First-principles data

When a Cl–In defect pair (Cl$_\text{Se}$–In$_\text{Zn}$) in zinc selenide (charge 0, Cs symmetry) is calculated with RPBE at r2SCAN's lattice (remark: the structure may be metastable in r2SCAN), the mean distance from Cl to 2 Zn neighbours (for the defect's Cl, 64-site cell, one k-point) is 2.386 Å.